Calculated properties

hafnium monosulfide in P6₃mc, hexagonal | HSE06 (remark: doubtful: it includes the strain energy of another functional's geometry) | ΔH_f -1.10 eV per atom
YCu₃AgZn₂ in Fmm2, orthorhombic | r2SCAN+rVV10 | ΔH_f -0.20 eV per atom
SrMg₂P₂O₈ in R3̄, rhombohedral | MACE-MPA-0 (machine-learned potential) | ΔH_f -2.86 eV per atom
Be3RuTi4 in Im-3m | PBEsol | ΔH_f -0.26 eV per atom
MgAg₂GeS₄ in I4̄, tetragonal | r²SCAN | ΔH_f -0.66 eV per atom
ordered Ga₀.₅Al₀.₅N in I4̄2d, tetragonal | RPA@r2SCAN | ΔH_f -1.11 eV per atom
Cu3P2 in P-4m2 | LDA (remark: doubtful: it includes the strain energy of another functional's geometry) | ΔH_f 0.04 eV per atom
HfMoS4 in R3m | rVV10 | ΔH_f -1.15 eV per atom
HfFeGa₅ in P4/mmm, tetragonal | PBEsol | ΔH_f -0.37 eV per atom
Ba₃PCl₃ in Pm3̄m, cubic | r²SCAN | ΔH_f -2.34 eV per atom
SrHSI in P6₃mc, hexagonal | HSE06 | ΔH_f -1.41 eV per atom
ordered Mg₀.₅Zn₀.₅O in Pmmn, orthorhombic | r²SCAN | ΔH_f -2.30 eV per atom
Cd₅MgSe₄Te₂ in P3m1, trigonal | PBEsol+D3 (remark: doubtful: it includes the strain energy of another functional's geometry) | ΔH_f -0.55 eV per atom
TaNb₂AsBi₂ in Imm2, orthorhombic | PBEsol | ΔH_f 0.05 eV per atom
La2Al2SeS3 in Cm | PBEsol | ΔH_f -1.50 eV per atom
ZrInAl2 in P4/mmm | LAK | ΔH_f -0.32 eV per atom
Sn₂Zn₂SeTe₃ in R3m, rhombohedral | rVV10 | ΔH_f -0.27 eV per atom
LiScBr₄ in P2/m, monoclinic | rVV10 | ΔH_f -1.94 eV per atom
Pb₂AlTaO₆ in Fm3̄m, cubic | GAM | ΔH_f -1.81 eV per atom
CaCuIn₅ in P4/mmm, tetragonal | r2SCAN+SOC | ΔH_f -0.26 eV per atom
TiWS₂Se₂ in Cm, monoclinic | r2SCAN+rVV10 | ΔH_f -0.99 eV per atom
PbAl₂S₄ in I422, tetragonal | r²SCAN | ΔH_f -1.13 eV per atom
TlMgInI₂Br₄ in C2, monoclinic | HSE06 | ΔH_f -1.13 eV per atom
Y2AlGaO4S2 in I4mm | BEEF-vdW | ΔH_f -2.61 eV per atom
ordered Ge₀.₂Si₀.₈C in Cm, monoclinic | PBEsol | ΔH_f 0.61 eV per atom
Rh3Ag in Cmmm | PET-OMAD-S (machine-learned potential) | ΔH_f 0.24 eV per atom
Ca2Mg2SiGe in Pmc21 | PBEsol | ΔH_f -0.53 eV per atom
Sr₂CaMg₃ in P4/mmm, tetragonal | r²SCAN | ΔH_f -0.06 eV per atom
Ge2CN4 in Aea2 | optB88-vdW | ΔH_f 0.09 eV per atom
Pt₂CuAl in P4/mmm, tetragonal | PBEsol | ΔH_f -0.71 eV per atom
PtPd₂Ga in Fmmm, orthorhombic | rMS-RPBEl (remark: doubtful: it includes the strain energy of another functional's geometry) | ΔH_f -0.50 eV per atom
SrMgSi in Pnma, orthorhombic | optPBE-vdW | ΔH_f -0.45 eV per atom